Calculated properties

[r2SCAN+rVV10] amorphous Si3N4 with 4.3 NH2 and 4.3 NH per nm², reaction N-H* + MoO2Cl2 → N-MoO2Cl* + HCl at a full inhibitor layer of methanesulfonic acid (bound by MeSO3H + NH2* → CH3SO3* + NH3; 3.4 per nm²), 1.16 nm² cell (remark: one patch of a glass that a learned potential made; the slab has a lower form): Bader charge of the reacting N atom at the transition state = -2.00 e, Bader charge of the reacting H atom at the transition state = 0.43 e, Bader charge of the reacting Mo atom at the transition state = 2.56 e, Bader charge of the reacting Cl atom at the transition state = -0.51 e
[HSE] quartz (SiO2) (P3_221), phosphorus replacing silicon (P_Si), total magnetic moment 1 μB for q = 0 and 0 μB for q = -1, metastable configuration at q = -1 (remark: one charge is never the lowest (negative U); from an extrapolated curve; such barriers missed their lab check, and real ones can be far lower): classical capture barrier from the configuration-coordinate curves (electron capture at charge 0) = 0.00 eV